Calculated properties

Formula & Space group & Case & Functional & Remark & Surface energy σ [J/m2] & experiment \\
\hline
Al4P2AsSb & Cm & (010) surface, 6.1 Å film & GGA-PBEsol & doubtful: it includes the strain energy of another functional's geometry & 0.81 & - \\
ordered Ta0.6Nb0.4 & C2/m & (001)-oriented surface, thickness t = 10.3 Å & r²SCAN+rVV10 & doubtful: it includes the strain energy of another functional's geometry & 2.74 & - \\
indium gallium zinc oxide & R3m & (11-20)-oriented surface, thickness t = 5.0 Å & GGA-PBEsol & - & 1.23 & - \\
ordered Ge0.5Si0.5O2 & C2221 & (110)-oriented surface, thickness t = 15.2 Å & DFT-LDA & doubtful: it includes the strain energy of another functional's geometry & 0.94 & - \\
ZnSn2O5 & Cmcm & (001)-oriented surface, thickness t = 10.3 Å & rigid-ion Morse (force field) & - & 1.99 & - \\
AgAl3 & P-6m2 & (11-20)-oriented surface, thickness t = 4.3 Å & PET-MAD-S 1.6 (machine-learned potential) & - & 1.05 & - \\
alpha-GeTe & R3m & (11-20) surface, 8.3 Å film & MACE-MPA-0 (machine-learned potential) & - & 0.23 & - \\
In3AlGaN2Sb3 & Cm & (010)-oriented surface, thickness t = 6.0 Å & GGA-PBE & - & 0.32 & - \\
TiTaC2 & R-3m & (11-20)-oriented surface, thickness t = 9.3 Å & GGA-PBEsol & - & 3.89 & - \\
orthorhombic molybdenum hemicarbide & - & (001)-oriented surface, thickness t = 7.8 Å & GGA-PBE & doubtful: it includes the strain energy of another functional's geometry & 3.30 & - \\
zirconium oxide & Pnma & (001)-oriented surface, thickness t = 14.5 Å & GGA-PBEsol & - & 0.82 & ZrO2 (amorphous): mean surface energy 0.5 J/m² (surface in air, drop solution calorimetry) \\
SrPd2BiP & I4mm & (110) surface, 4.4 Å film & r²SCAN+rVV10 & doubtful: it includes the strain energy of another functional's geometry & 0.77 & - \\
CoAl3 & P4/mmm & (110)-oriented surface, thickness t = 7.8 Å & GGA-PBE & - & 1.62 & - \\
layered hexagonal aluminium nitride & P63/mmc & (10-10)-oriented surface, thickness t = 14.3 Å & MACE-MPA-0 (machine-learned potential) & - & 1.71 & - \\
cobalt metal & Fm-3m & (110)-oriented surface, thickness t = 8.7 Å & GGA-PBEsol & doubtful: it includes the strain energy of another functional's geometry & 2.87 & Co (Fm-3m): mean surface energy 2.282 J/m² (high temperature, near melting point) \\
CoNiAl2 & P21 & (100) surface, 4.6 Å film & optB88-vdW & doubtful: it includes the strain energy of another functional's geometry & 2.05 & - \\
TaMnGe4 & C2/m & (100)-oriented surface, thickness t = 16.5 Å & GGA-PBEsol & - & 1.19 & - \\
WP & P63mc & (10-10) surface, 10.4 Å film & GGA-PBEsol & - & -0.12 & - \\
InGa2As3 & P3m1 & (11-20)-oriented surface, thickness t = 8.2 Å & GGA-PBEsol & - & 0.58 & - \\
AuSbTe2 & R3m & (11-20)-oriented surface, thickness t = 8.3 Å & PET-OMAD-S (machine-learned potential) & - & 0.46 & - \\
In3Al2As5 & R3m & (11-20) surface, 6.3 Å film & r²SCAN & - & 0.68 & - \\
FeGeSi & Ima2 & (010)-oriented surface, thickness t = 8.5 Å & SevenNet-0 (machine-learned potential) & - & 1.02 & - \\
gallium(III) antimonide & I-4m2 & (100)-oriented surface, thickness t = 10.9 Å & DFT-LDA & doubtful: it includes the strain energy of another functional's geometry & 0.58 & - \\
IrNi2Cu & Pmmm & (110) surface, 6.4 Å film & DFT-LDA & doubtful: it includes the strain energy of another functional's geometry & 2.78 & - \\